DFT results

Formula	Space group	Method	Bulk modulus [GPa]
Sr4Zr3PbO12	Im-3m	GGA-PBEsol	155
tetragonal RuRh4Al5	P4/mmm, tetragonal	MACE-MPA-0 (machine-learned potential)	203
monoclinic CsRb3AuICl2	Pm, monoclinic	MACE-MPA-0+D3(BJ) (machine-learned potential)	14
rhombohedral ordered Ga0.6Al0.4P0.4Sb0.6	R3m, rhombohedral	GGA-PBEsol	62
monoclinic In5Ga	C2/m, monoclinic	r2SCAN meta-GGA	44
LuTlS2	R-3m	PET-OMAD-S (machine-learned potential)	50
RbK3In4Pb2Sn2	I4mm	MACE-MPA-0 (machine-learned potential)	16
tetragonal Na2Mg2AsBi	P4mm, tetragonal	PET-OMat-S (machine-learned potential)	27
rhombohedral ordered Cd0.5Zn0.5Al2O4	R3m, rhombohedral	Hartree-Fock	212
tetragonal SrCaSi	P42/mmc, tetragonal	GGA-PBEsol	34
tetragonal Ti2AlSi	P4/mmm, tetragonal	GGA-PBEsol	138
cubic VRu3	Pm-3m, cubic	GGA-PBEsol	306
Hf3ZrO8	P2/m	PET-OMat-S (machine-learned potential)	207
Pd3Cu	Pmm2	GGA-PBEsol	194
InGa3P3Sb	P3m1	HSE06 hybrid DFT	71
rhombohedral LaCoAl4Ge2	R-3m, rhombohedral	GGA-PBEsol	90
rhombohedral ZrTi2NbN4	R3m, rhombohedral	GGA-PBEsol	297
BaPb2I6	R-3m	rVV10	16
Mg5S3SeTe	Imm2	GGA-PBEsol	50
LaNi2P2	I4/mmm	GGA-PBEsol	138
orthorhombic Hf2Nb2C3N	Pmmm, orthorhombic	GGA-PBEsol	283
LuY3Ag2	P4/mmm	GGA-PBEsol	60
orthorhombic Mg3Y6AlIn2	Immm, orthorhombic	PET-OMat-S (machine-learned potential)	52
trigonal Pt2CuAl3	P-3m1, trigonal	r2SCAN meta-GGA	177